Computed values

When MgZrSe3 in No. 11 is calculated with r2SCAN+rVV10, the root mean square displacement (RMSD) of Mg along the crystallographic a axis at 298 K is 0.114 Å, the root-mean-square displacement of magnesium atoms along b at 298 K is 0.120 Å, the u_rms of Mg along c at 298 K is 0.120 Å, the root mean square displacement (RMSD) of Zr along the crystallographic a axis at 298 K is 0.110 Å, the root-mean-square displacement of zirconium atoms along b at 298 K is 0.092 Å and the u_rms of Zr along c at 298 K is 0.100 Å.